When mercury on a lattice site in germanium-I (at the measured lattice, charge -1, spin 1/2, about Cs symmetry, nucleus: Ge with 4 Ge at 2.44 to 2.46 Å, 6.23 Å from the atom with the most spin, mean of 2 alike) is calculated with PBEsol on HSE06 geometries (remark: probably depends on the cell's size; sensitive to the k-mesh; the isotropic part lacks core polarization), the a_iso(⁷³Ge) is -4.10 MHz and the ⁷³Ge anisotropic hf coupling A_aniso (A∥ = A_iso + 2A_aniso) is -1.58 MHz.
When the zinc–germanium complex (Zn_Ga–Ge_Ga) in β-gallium oxide (charge +1, spin 1/2, on the Ga site with 4 O at a mean 1.84 Å and the Ga site with 4 O at a mean 1.84 Å, about C1 symmetry, nucleus: Ge with 4 O at 1.74 to 1.78 Å, part of the defect, 4.73 Å from the atom with the most spin) is calculated with PBEsol on HSE06 geometries (remark: the isotropic part lacks core polarization), the a_iso(⁷³Ge) is 0.23 MHz and the ⁷³Ge anisotropic hf coupling A_aniso (A∥ = A_iso + 2A_aniso) is -0.02 MHz.
We ran r²SCAN on HSE06 geometries on Rh on Ge's site in rutile GeO2 (space group P42/mnm) (charge +1, spin 1, about D2h symmetry, nucleus: Ge with 6 O at 1.85 to 1.91 Å, 2.93 Å from the atom with the most spin, mean of 2 alike) (remark: the isotropic part lacks core polarization) and found that its a_iso(⁷³Ge) is 4.11 MHz and its ⁷³Ge anisotropic hf coupling A_aniso (A∥ = A_iso + 2A_aniso) is -0.04 MHz.
When silicon-site silver in zincblende SiGe (space group F-43m, no. 216) (an ordered alloy, charge 0, spin 1/2, about Cs symmetry, nucleus: Ge with 3 Si at 2.38 to 2.40 Å and 1 Ag at 2.54 Å, with the most spin, mean of 2 alike) is calculated with hybrid DFT (HSE06) (remark: not the lowest state that a search found; not HSE06's ground state; may be spin-contaminated; sensitive to the k-mesh; rough, as it's sensitive to the k-mesh; the isotropic part lacks core polarization), the a_iso(⁷³Ge) is -45.4 MHz and the ⁷³Ge anisotropic hf coupling A_aniso (A∥ = A_iso + 2A_aniso) is -13.7 MHz.
We ran r²SCAN on HSE06 geometries on Au on Si's site next to Ge on Si's site in diamond cubic Si (space group Fd-3m) (charge +1, spin 1, about Cs symmetry, nucleus: Ge with 3 Si at 2.39 to 2.40 Å and 1 Au at 2.57 Å, part of the defect, 2.57 Å from the atom with the most spin) (remark: the ground state is unsure; the isotropic part lacks core polarization) and found that its a_iso(⁷³Ge) is 0.93 MHz and its ⁷³Ge anisotropic hf coupling A_aniso (A∥ = A_iso + 2A_aniso) is -0.44 MHz.
When the strontium–germanium complex (Sr_Zr–Ge_Zr) in monoclinic zirconia (space group P21/c, no. 14) (charge -1, spin 1/2, about C1 symmetry, nucleus: Ge with 6 O at 1.85 to 2.05 Å, part of the defect, 2.92 Å from the atom with the most spin) is calculated with PBEsol on HSE06 geometries (remark: this charge is never the stable one; the isotropic part lacks core polarization), the a_iso(⁷³Ge) is 6.53 MHz and the ⁷³Ge anisotropic hf coupling A_aniso (A∥ = A_iso + 2A_aniso) is 0.14 MHz.
We ran DD-PBE0 on HSE06 geometries on the hydrogen–germanium complex (H_i–Ge_Y) in cubic yttrium oxide (charge +1, spin 1/2, on the Y site with 6 O at a mean 2.28 Å, about C1 symmetry, nucleus: Ge with 3 O at 1.81 to 1.85 Å, part of the defect and with the most spin) (remark: this charge is never the stable one; the isotropic part lacks core polarization) and found that its a_iso(⁷³Ge) is -611 MHz and its ⁷³Ge anisotropic hf coupling A_aniso (A∥ = A_iso + 2A_aniso) is -18.4 MHz.
We ran hybrid DFT (HSE06) on Be on Al's site next to Ge on Al's site in wurtzite AlN (space group P63mc) (charge -1, spin 1/2, about Cs symmetry, nucleus: Ge with 4 N at 1.95 to 2.00 Å, part of the defect and with the most spin) (remark: this charge is never the stable one; the isotropic part lacks core polarization) and found that its a_iso(⁷³Ge) is -495 MHz and its ⁷³Ge anisotropic hf coupling A_aniso (A∥ = A_iso + 2A_aniso) is -8.77 MHz.
When hafnium-site germanium in hafnium silicate (space group I41/amd, no. 141) (charge +1, spin 1/2, about C1 symmetry, nucleus: Ge with 6 O at 1.89 to 2.01 Å, part of the defect, 2.91 Å from the atom with the most spin) is calculated with hybrid DFT (HSE06) (remark: the isotropic part lacks core polarization), the a_iso(⁷³Ge) is -0.59 MHz and the ⁷³Ge anisotropic hf coupling A_aniso (A∥ = A_iso + 2A_aniso) is 0.04 MHz.
When the lithium–germanium complex (Li_Ga–Ge_Ga) in wurtzite gallium nitride (charge +1, spin 1, about C1 symmetry, nucleus: Ge with 4 N at 1.83 to 1.90 Å, part of the defect, 3.87 Å from the atom with the most spin) is calculated with hybrid DFT (HSE06) (remark: the isotropic part lacks core polarization), the a_iso(⁷³Ge) is 0.37 MHz and the ⁷³Ge anisotropic hf coupling A_aniso (A∥ = A_iso + 2A_aniso) is -0.04 MHz.